DFT results

r2SCAN+rVV10 predicts that the reaction Ti(NMe2)4 → Ti(NMe2)3* + NMe2* (dissociative adsorption) on bare AlN film surface, (10-10) orientation (0.93 nm² surface cell) has a length of the new Ti-N bond in the product of 2.05 Å and a length of the new N-Al bond in the product of 1.89 Å.